Calculated properties

NbTlAg2O4 [#121] was studied in GW (G₀W₀@PBEsol), where its computed energy band gap equals 3.2 eV.
Within HSE06, OsSrF6 [#166] (on the lattice of BaOsF6) is found to have a computed energy band gap of 2.2 eV.
Within MACE-MPA-0 (machine-learned potential), 211 MAX phase AlZr2C is found to have a K0 of 133 GPa.
Within r2SCAN, Al3Cu7Ru2 [#119] (+3% biaxial strain in the (001) plane, other dimensions held) is found to have a magnetization M of 0.1 μ_B/atom.
Within PBEsol, MnAl2TiO6 [R3] (+1% biaxial strain in the (0001) plane, other dimensions held) (remark: not the ground state) is found to have a magnetization M of 0.5 μ_B/atom.
Ag3PSe4 [#215] was studied in r2SCAN, where its near-Fermi-level density of states (DOS, window half-width ≈ 0.2 eV) equals 0.116 states/eV per atom, its Hill-averaged shear modulus GH equals 10.40 GPa, its VRH-averaged elastic modulus E equals 29.21 GPa, its second-order elastic constant C11 equals 60.26 GPa, its second-order elastic constant C12 equals 46.32 GPa and its second-order elastic constant C44 equals 13.60 GPa.
Within PBEsol, NbPbAs [P4/nmm] is found to have a near-Fermi-level density of states (DOS, window half-width ≈ 0.2 eV) of 0.501 states/eV per atom.
Mn3Pd4 [C2/m] was studied in LDA (remark: not the ground state; doubtful: it includes the strain energy of another functional's geometry), where its formation enthalpy equals 0.2 eV per atom.
InTe2 [#164] was studied in rev-vdW-DF2, where its V/N equals 31 Å³/atom.
InSeCl [P3m1] was studied in rev-vdW-DF2, where its V/N equals 27 Å³/atom.
B4BiAsSb2 [#38] (+1.6% biaxial strain in the (001) plane) was studied in r2SCAN, where its median photon energy of the optical transitions equals 4.654 eV, its elastic strain energy equals 5.863 meV/atom and its average in-plane normal stress (+ tensile, − compressive) equals 3.314 GPa.
Within EAM (force field), Fe9CoPt2 [C2/m] (+3% biaxial strain in the (001) plane) is found to have a V/N of 12 Å³/atom.